DFT results

H interstitial in amorphous In-Ga-O (In:Ga = 1:1) / HSE06 (relaxed in HSE06) (remark: a learned potential made the glass; not checked against measurements) / standard deviation over sites of the lowest single-hop barrier (charge +1, the proton moves to another O): 0.28 eV
interstitial H in amorphous In-Zn oxide (In:Zn = 1:1) / HSE06 (remark: a learned potential made the glass; not checked against measurements; in r2SCAN it would probably ionise first at some sites; a larger cell would probably lower r2SCAN's barrier at some sites) / standard deviation over sites of the lowest single-hop barrier (charge -1, H moves among the metals): 0.35 eV
H interstitial in amorphous In-Zn-O (In:Zn = 1:3) / HSE06 (remark: a learned potential made the glass; not checked against measurements; only 7 of 28 sites gave a value; in r2SCAN it would probably ionise first at some sites; a larger cell would probably lower r2SCAN's barrier at most sites) / standard deviation over sites of the lowest single-hop barrier (charge -1, from H on metal to a hydroxyl): 0.38 eV
an O vacancy holding two H in amorphous In-Ga oxide (In:Ga = 3:1) / HISS (remark: a learned potential made the glass; not checked against measurements; in r2SCAN it would probably ionise first at some sites; a larger cell would probably lower r2SCAN's barrier at most sites) / standard deviation over sites of the lowest single-hop barrier (charge 0, from two H on metals to one H on metal and a hydroxyl): 0.39 eV
doubly H-occupied O vacancy in amorphous indium zinc oxide (In/Zn = 1/2) / DD-PBE0 (remark: a learned potential made the glass; not checked against measurements) / standard deviation over sites of the lowest single-hop barrier (charge 0, H moves among the metals): 0.33 eV
two H at a single O vacancy site in amorphous In Ga Zn oxide with In, Ga and Zn in the atomic ratio 3:1:2 / HSE06 (relaxed in HSE06) (remark: a learned potential made the glass; not checked against measurements; in r2SCAN it would probably ionise first at some sites; a larger cell would probably lower r2SCAN's barrier at some sites) / standard deviation over sites of the lowest single-hop barrier (charge 0, from two H on metals to one H on metal and a hydroxyl): 0.27 eV
oxygen vacancy in amorphous In–Ga–Zn–O (In:Ga:Zn = 2:1:1) / HISS (remark: a learned potential made the glass; not checked against measurements) / standard deviation over sites of the lowest single-hop barrier (charge +2, the vacancy moves): 0.29 eV
H interstitial in amorphous In-Ga-Zn-O (In:Ga:Zn = 4:2:3) / HISS (remark: a learned potential made the glass; not checked against measurements; in r2SCAN it would probably ionise first at some sites) / standard deviation over sites of the lowest single-hop barrier (charge -1, H moves among the metals): 0.52 eV
V_O in low-density a-InGaZnO4 (4.75 g/cm³) / r2SCAN (remark: a learned potential made the glass; not checked against measurements) / standard deviation over sites of the lowest single-hop barrier (charge +2, the vacancy moves): 0.34 eV
V_O in a-In-Ga-O (In:Ga = 2:1) / HSE06 (remark: a learned potential made the glass; not checked against measurements) / standard deviation over sites of the lowest single-hop barrier (charge +2, the vacancy moves): 0.36 eV
two H at a single O vacancy site in amorphous In Ga Zn oxide with In, Ga and Zn in the atomic ratio 2:1:2 / HISS (remark: a learned potential made the glass; not checked against measurements; a larger cell would probably lower r2SCAN's barrier at some sites) / standard deviation over sites of the lowest single-hop barrier (charge 0, from two H on metals to one H on metal and a hydroxyl): 0.46 eV / standard deviation over sites of the lowest single-hop barrier (charge 0, from two H on metals to H2): 0.49 eV
doubly H-occupied O vacancy in amorphous gallium zinc oxide (Ga/Zn = 2/1) / HISS (remark: a learned potential made the glass; not checked against measurements) / standard deviation over sites of the lowest single-hop barrier (charge 0, H moves among the metals): 0.43 eV / standard deviation over sites of the lowest single-hop barrier (charge 0, from two H on metals to H2): 0.35 eV / standard deviation over sites of the lowest single-hop barrier (charge 0, from two H on metals to one H on metal and a hydroxyl): 0.42 eV
interstitial H in amorphous In-Ga oxide (In:Ga = 1:2) / HSE06 (relaxed in HSE06) (remark: a learned potential made the glass; not checked against measurements) / standard deviation over sites of the lowest single-hop barrier (charge +1, the proton moves to another O): 0.35 eV
two H at a single O vacancy site in amorphous In Ga Zn oxide with In, Ga and Zn in the atomic ratio 1:2:1 / HSE06 (relaxed in HSE06) (remark: a learned potential made the glass; not checked against measurements) / standard deviation over sites of the lowest single-hop barrier (charge 0, from two H on metals to one H on metal and a hydroxyl): 0.24 eV / standard deviation over sites of the lowest single-hop barrier (charge 0, H moves among the metals): 0.43 eV
two H at a single O vacancy site in amorphous In Ga Zn oxide with In, Ga and Zn in the atomic ratio 1:4:1 / r2SCAN (remark: a learned potential made the glass; not checked against measurements) / standard deviation over sites of the lowest single-hop barrier (charge 0, H moves among the metals): 0.37 eV / standard deviation over sites of the lowest single-hop barrier (charge 0, from two H on metals to one H on metal and a hydroxyl): 0.42 eV / standard deviation over sites of the lowest single-hop barrier (charge 0, from two H on metals to H2): 0.15 eV
H interstitial in amorphous In-Ga-Zn-O (In:Ga:Zn = 2:1:3) / HSE06 (relaxed in HSE06) (remark: a learned potential made the glass; not checked against measurements) / standard deviation over sites of the lowest single-hop barrier (charge +1, the proton moves to another O): 0.20 eV